Calculated properties

Cd3HgS4 (space group R3m, no. 160) by DFT (r2SCAN) → median of the optical transition energies 5.603 eV
GeSb6S10 (space group R-3m, no. 166) by B3PW91 → computed smallest valence-to-conduction band gap at the same k-point 1.232 eV
Zn2Sb2O7 (space group C2/m), +2.4% uniaxial strain along [001] by hybrid DFT (HSE06) → distance from antimony to the furthest atom in its first coordination sphere 2.009 Å, strain averaged over the two transverse directions -0.746 %
BaSnCl4 (space group P4/mmm, no. 123) by DFT (r2SCAN) → C13 22.95 GPa, C33 67.88 GPa, C44 4.79 GPa, VRH Poisson's ratio 0.373, isotropic aggregate VP 3.728 km/s, polycrystalline shear wave velocity 1.680 km/s
InGa3BAs5 (space group R3m, no. 160), at a pressure of 8 GPa by DFT-PBEsol (remark: doubtful: the average over energy may be far from the value at the Fermi level itself, and can even change the other way) → D(E) averaged from about 0.2 eV below to about 0.2 eV above EF 0.044 states/eV per atom
Mn2FeAl (space group Fm-3m, no. 225) by DFT-PBEsol (remark: not the ground state) → average Fermi velocity 1.290 10⁵ m/s, largest local magnetic moment (spin contribution) 2.464 Bohr magnetons
Ca2MnS3 (space group P-3m1) by hybrid DFT (HSE06) (remark: not the ground state) → computed band-gap energy 2.31 eV
RuNiAl2 (space group P4/mmm, no. 123) by MACE-MPA-0 (machine-learned potential) → Voigt–Reuss–Hill shear modulus 102.1 GPa, E_Hill 256.7 GPa, C11 311.9 GPa, C12 128.5 GPa, C13 101.2 GPa, C33 299.1 GPa
MgSc2Co (space group P4/mmm) by mBEEF → D(E) averaged from about 0.2 eV below to about 0.2 eV above EF 0.351 states/eV per atom, average Fermi velocity 4.475 10⁵ m/s, spin polarization near EF 79.74 %, largest local magnetic moment (spin contribution) 1.484 Bohr magnetons
Co3Pt5 (space group P4/mmm, no. 123) by DFT-PBEsol → cell volume per atom 13.5 Å3/atom
Ga5N4Sb (space group R3m, no. 160), -0.5% (0001) biaxial strain by rev-vdW-DF2 → D(E) averaged from about 0.2 eV below to about 0.2 eV above EF 0.133 states/eV per atom, E_strained − E_unstrained 0.758 meV atom⁻¹, direction-averaged in-plane stress σip (positive for tension) -1.581 GPa
Al2GeSe (space group I-42d), -1.6% biaxial strain in the (001) plane by r2SCAN+D3(BJ) → computed smallest valence-to-conduction band gap at the same k-point 1.736 eV
Au2Pb5 (space group R-3m, no. 166) by DFT-PBEsol → K0 57 GPa
MgAl10O16 (space group R3m, no. 160), -1.6% uniaxial deformation along [1-100] by PBE0 → computed band-gap energy 7.41 eV
HfZr (space group P-6m2, no. 187), +2% (0001) biaxial strain by DFT (r2SCAN) → perpendicular strain ε⊥ along the (0001) normal -1.250 %
Te2SeSO8 (space group Cm), -0.5% uniaxial strain along [010] by DFT-PBEsol (remark: doubtful) → reciprocal of the direction-averaged inverse hole effective mass 2.632 m0
Sr2As2O2Se3 (space group C2/m, no. 12) by hybrid DFT (HSE06) → enthalpy of formation -1.49 eV atom⁻¹
CsLaCdTe3 (space group Cmcm), +0.75% uniaxial strain along [100] by DFT (r2SCAN) → E_strained − E_unstrained 0.240 meV atom⁻¹, σ (uniaxial, tension positive) 0.281 GPa
Mg2GeS4 (space group P-3m1, no. 164) by DFT-PBEsol → enthalpy of formation -1.00 eV atom⁻¹
Cu2HgSiSeS2Te (space group Cm), +1% uniaxial strain along [001] by hybrid DFT (HSE06) → cell volume per atom 22.5 Å3/atom
RuAsSe (space group P21, no. 4), +3% (001) biaxial strain by PET-OMAD-S (machine-learned potential) → cell volume per atom 18.1 Å3/atom
Ca8CoNi3 (space group Pm, no. 6) by DFT (r2SCAN) → D(E) averaged from about 0.4 eV below to about 0.4 eV above EF 0.767 states/eV per atom, spin polarization near EF -6.19 %, largest local magnetic moment (spin contribution) 1.646 Bohr magnetons
BaScRhO6 (space group P-31c, no. 163) by PET-OMat-S (machine-learned potential) → cell volume per atom 16.0 Å3/atom
BaSb3 (space group P21/c, no. 14) by rMS-RPBEl → E_onset (α = 10 μm⁻¹) 1.015 eV, power reflection coefficient at 589 nm 46.98 %, real refractive index (589 nm) 3.593, imaginary refractive index (589 nm) 2.452, real refractive index (193 nm) 0.855, imaginary refractive index (193 nm) 1.904